First-principles data

rev-vdW-DF2 predicts that SiF adsorbed on Pt(111) (remark: this method missed its lab check) has a formation energy relative to HF(g), SiH4(g) and H2(g) of -3.53 eV.
r2SCAN predicts that interstitial Cu near the a-HfO2/a-InGaZn4O7 interface (1.7 Å into the amorphous InGaZn4O7 from interface 2, bonded to 4 O at charge +3, bonded to 3 O + 2 Zn at charge +1, Fermi level at the VBM of amorphous InGaZn4O7, against fcc Cu) (remark: one site in one model; includes a wider rearrangement of the stack; the defect moves or rebonds away from this site; its depth differs with its charge; not checked against measurements) has a formation energy (q = +2) of -1.71 eV.
optB88-vdW//rev-vdW-DF2 gives atomic N adsorbed on Mo(110) precovered with 1.8 CH2CHCHCH2 per nm² (1.12 nm² cell) (remark: the same calculation in rev-vdW-DF2 missed its lab check on clean surfaces; the layer has a lower arrangement that the search missed) a formation energy (reference species: NH3(g), H2(g)) of -1.13 eV and a shift in adsorption energy vs. the clean surface (positive if weaker) of -0.12 eV.
HSE06 predicts that F_O in low-density a-InGaZnO4 (4.75 g/cm³) (averaged over 3 sites with the defect anion coordinated by 1 Ga and 1 Zn, E_F at the CBM, referenced to ½F2 and ½O2) (remark: a learned potential made the glass; not checked against measurements; some of its traps are shallow in r2SCAN, and may ionise in a larger cell) has a defect formation energy, q = -1 of -0.02 eV.